Calculated properties

- ZnCdRh4O8 in F-43m: LDA bulk elastic modulus 216 GPa